## Ni(CH3C(CH2)CH3)(tmeda)Cl adsorbed on Al/Ni-terminated NiAl(110), tmeda: tetramethylethylenediamine
optB88-vdW//rev-vdW-DF2 results
remark: the same calculation in rev-vdW-DF2 missed its lab check
ΔE_f (vs. Ni(s), CH₄(g), NH₃(g), HCl(g), H₂(g)): 7.04 eV

## unsaturated Ga bond with As_2O back-bonds near the interface of Al₂O₃ on cation-terminated In₀.₅Ga₀.₅As(001), 0.5 Å into the In0.5Ga0.5As from interface 2, the lower cation-terminated (001) face of In0.5Ga0.5As against Al2O3, total charge +1, reaction: Ga-H + H on an anion → bare Ga + H2
HISS + transition-state theory with a kT/h prefactor results
remark: one path at one site in one model; not checked against measurements
log10 of the zero-point-energy-corrected forward reaction frequency in Hz (s⁻¹) at 125 °C: 0.7
log10 of the zero-point-energy-corrected forward reaction frequency in Hz (s⁻¹) at 400 °C: 5.9
common logarithm of the zero-point-corrected back-reaction rate in s⁻¹ at 125 °C: 8.2
common logarithm of the zero-point-corrected back-reaction rate in s⁻¹ at 400 °C: 10.4